Simulation summary

Si(100) (2×1) reconstructed surface with every dimer atom capped by one H, aniline adsorbed, 1.18 nm² supercell by optB88-vdW//r²SCAN+rVV10 (remark: not checked against measurements) -> adsorption energy for molecular (undissociated) adsorption, negative if favourable -0.50 eV
bare Ru(0001) surface, RuO4 adsorbed on a full inhibitor layer of butylphosphonic acid (bound by BuPO3H2 → PC4H10O3* + ½ H2; 5.7 per nm²), less one molecule per cell,, 1.57 nm² supercell by optB88-vdW//r²SCAN+rVV10 (remark: not checked against measurements; it binds more strongly between the inhibitors; the adsorbed precursor is ionized, so this holds only at about one per cell; the reference layer relaxed to a lower form) -> adsorption energy for molecular (undissociated) adsorption, negative if favourable -1.40 eV
amorphous TiO2 with 4.1 OH/nm², butylphosphonic acid adsorbed, 1.46 nm² supercell by rev-vdW-DF2//r²SCAN+rVV10 (remark: not checked against measurements; one patch of a glass that a learned potential made) -> adsorption energy for molecular (undissociated) adsorption, negative if favourable -1.96 eV
bare TiN(100), WCl5 adsorbed on a full inhibitor layer of aniline (bound by aniline → C6H6N* + ½ H2; 4.5 per nm²), 1.78 nm² cell by rev-vdW-DF2//r²SCAN+rVV10 (remark: not checked against measurements; its electronic state is in doubt; the adsorbed precursor is ionized, so this holds only at about one per cell) -> adsorption energy for molecular (undissociated) adsorption, negative if favourable -0.69 eV
amorphous SiO2 with 4.1 OH/nm², bis(cyclopentadienyl)ruthenium adsorbed on a full inhibitor layer of (dimethylamino)trimethylsilane (bound by SiMe3(NMe2) + H* → SiC3H9* + C2H7N; 2.8 per nm²), less one molecule per cell,, 1.45 nm² supercell by HSE06-D3(BJ)//r²SCAN+rVV10 (remark: not checked against measurements; one patch of a glass that a learned potential made; the slab has a lower form) -> adsorption energy for molecular (undissociated) adsorption, negative if favourable -0.78 eV
amorphous HfO2 with 6.7 OH/nm², H2O adsorbed on a full inhibitor layer of ethanol (bound by EtOH + OH* → C2H5O* + H2O; 5.9 per nm²), 1.19 nm² supercell by optB88-vdW//r²SCAN+rVV10 (remark: r2SCAN+rVV10 missed its lab check on layers' densities and losses; one patch of a glass that a learned potential made; the reference surface relaxed to a lower form) -> adsorption energy for molecular (undissociated) adsorption, negative if favourable -1.06 eV
Cu2O(100) with a bridging OH density of 5.6 nm⁻², as a model of the native oxide on Cu, bis(cyclopentadienyl)cobalt adsorbed, 1.43 nm² supercell by rev-vdW-DF2//r²SCAN+rVV10 (remark: not checked against measurements) -> adsorption energy for molecular (undissociated) adsorption, negative if favourable -0.61 eV
bare Cu(111), tetrakis(dimethylamido)hafnium adsorbed on a full inhibitor layer of diethyl sulfide (bound by Et2S → C4H9S* + ½ H2; 2.7 per nm²), 1.48 nm² cell by rev-vdW-DF2//r²SCAN+rVV10 (remark: not checked against measurements) -> adsorption energy for molecular (undissociated) adsorption, negative if favourable -0.64 eV
(0001) surface of β-Si3N4 with 6.0 OH and 6.0 NH groups per square nanometre, trichloro(cyclopentadienyl)hafnium adsorbed, 1.50 nm² supercell by r²SCAN+rVV10 (remark: not checked against measurements; includes a surface proton's move; the slab has a lower form) -> adsorption energy for molecular (undissociated) adsorption, negative if favourable -1.19 eV
amorphous Al2O3 with 7.2 OH/nm², bis(cyclopentadienyl)cobalt adsorbed, 1.11 nm² supercell by rev-vdW-DF2//r²SCAN+rVV10 (remark: not checked against measurements; one patch of a glass that a learned potential made; the slab has a lower form) -> adsorption energy for molecular (undissociated) adsorption, negative if favourable -0.78 eV
bare W(110) surface, tetraisopropoxohafnium adsorbed on a full inhibitor layer of acetic acid (bound by AcOH → C2H3O2* + ½ H2; 7.4 per nm²), 1.48 nm² supercell by r²SCAN+rVV10 (remark: not checked against measurements) -> adsorption energy for molecular (undissociated) adsorption, negative if favourable -0.90 eV
amorphous WO3 with 4.1 OH per nm² (a model of tungsten's native oxide), (1,3-cyclohexadiene)(p-cymene)ruthenium adsorbed, 1.46 nm² cell by r²SCAN+rVV10 (remark: not checked against measurements; an electron probably moves on adsorption; one patch of a glass that a learned potential made; the adsorbed molecule is an ion) -> adsorption energy for molecular (undissociated) adsorption, negative if favourable -1.26 eV
bare Mo(110) surface, tetrakis(dimethylamido)hafnium adsorbed on a full inhibitor layer of butanal (bound by butanal → C4H7O* + ½ H2; 5.9 per nm²), 1.54 nm² supercell by r²SCAN+rVV10 (remark: not checked against measurements) -> adsorption energy for molecular (undissociated) adsorption, negative if favourable -0.61 eV
bare Co(0001) surface, HfCl4 adsorbed on a full inhibitor layer of acetylacetone (enol) (bound by Hacac → C5H7O2* + ½ H2; 2.7 per nm²), 1.47 nm² supercell by rev-vdW-DF2//r²SCAN+rVV10 (remark: not checked against measurements) -> adsorption energy for molecular (undissociated) adsorption, negative if favourable -0.33 eV
amorphous Ta2O5 with 4.7 OH/nm², tricarbonyl(cycloheptatriene)molybdenum adsorbed, 1.27 nm² supercell by HSE06-D3(BJ)//r²SCAN+rVV10 (remark: not checked against measurements; one patch of a glass that a learned potential made; the slab has a lower form) -> adsorption energy for molecular (undissociated) adsorption, negative if favourable -1.62 eV
bare Pt(111) surface, MoO2Cl2 adsorbed on a full inhibitor layer of (dimethylamino)trimethylsilane (bound by SiMe3(NMe2) → SiC5H14N* + ½ H2; 1.8 per nm²), less one molecule per cell,, 1.67 nm² supercell by rev-vdW-DF2//r²SCAN+rVV10 (remark: not checked against measurements) -> adsorption energy for molecular (undissociated) adsorption, negative if favourable -1.15 eV